According to r2SCAN meta-GGA, the (331) surface of Ru2TiGe in Fm-3m has a surface energy of 2.7 J m⁻².

At the r²SCAN+rVV10 level, the (001) surface of ZnAl2SeS3 in Pnma shows a surface energy of 0.2 J m⁻².

According to r²SCAN+rVV10, a (2-1-16)-oriented surface of CaC2S2O6F6 in R-3, no. 148 has a surface energy of 0.2 J m⁻².

According to r2SCAN meta-GGA, a (100)-oriented surface of BaAl4 in I4/mmm, no. 139 has a surface energy of 0.8 J m⁻².

At the r²SCAN+rVV10 level, a (210)-oriented surface of K2HgTe in Fm-3m, no. 225 shows a surface energy of 0.4 J m⁻².

At the r2SCAN meta-GGA level, a (100)-oriented surface of CsPb26Se26Br in Fm-3m, no. 225 shows a surface energy of 0.2 J m⁻².

At the r2SCAN meta-GGA level, a (10-13)-oriented surface of LaCuSb in P63/mmc, no. 194 shows a surface energy of 0.9 J m⁻².

According to r²SCAN+rVV10, a (100)-oriented surface of SiBCP in Pmm2, no. 25 (remark: may be polar) has a surface energy of 2.7 J m⁻².

At the DFT-LDA level, a (112)-oriented surface of V3WRe5Al in I4/mmm, no. 139 shows a surface energy of 3.9 J m⁻².

At the r2SCAN meta-GGA level, a (101)-oriented surface of D8m V5Si3 shows a surface energy of 2.5 J m⁻².

At the r²SCAN+rVV10 level, a (001)-oriented surface of As4S4 in C2/c, no. 15 shows a surface energy of 0.2 J m⁻².

At the r2SCAN meta-GGA level, a (001)-oriented surface of Hf2Se3 in Fddd, no. 70 shows a surface energy of 0.5 J m⁻².

According to r²SCAN+rVV10, a (001)-oriented surface of NiAuZn in P4mm, no. 99 (without spin polarization) has a surface energy of 1.2 J m⁻².

At the r2SCAN meta-GGA level, a (111)-oriented surface of BiCu16Hg8Si7Te31I in Cm, no. 8 shows a surface energy of 0.3 J m⁻².

At the r²SCAN+rVV10 level, a (001)-oriented surface of Ag2HgGeSe2S2 in C2, no. 5 shows a surface energy of 0.4 J m⁻².

At the r2SCAN meta-GGA level, a (11-20)-oriented surface of Ni3Sn-type La3Al in P63/mmc, no. 194 shows a surface energy of 0.9 J m⁻².

At the r2SCAN meta-GGA level, a (001)-oriented surface of Mn9Au2Al5 in P4mm, no. 99 shows a surface energy of 1.3 J m⁻².

According to r2SCAN meta-GGA, the (130) surface of LiCu3BeSi2SeS6 in Cc has a surface energy of 0.4 J m⁻².

At the r2SCAN meta-GGA level, the (331) surface of FeCoNiGa in F-43m shows a surface energy of 2.2 J m⁻².

At the r2SCAN meta-GGA level, the (100) surface of Be2AsN3 in Cmc21 shows a surface energy of 1.6 J m⁻².

According to r2SCAN meta-GGA, a (20-1)-oriented surface of Cu3Al10Se17 in C2, no. 5 has a surface energy of 0.5 J m⁻².

According to r²SCAN+rVV10, a (001)-oriented surface of CsRbGdLuO4 in P2/m, no. 10 has a surface energy of 0.6 J m⁻².

According to r²SCAN+rVV10, a (001)-oriented surface of BiCdO2Cl in P4mm, no. 99 has a surface energy of 0.7 J m⁻².

At the r2SCAN meta-GGA level, a (10-2)-oriented surface of LiNiSn in P21/m, no. 11 (without spin polarization) shows a surface energy of 0.8 J m⁻².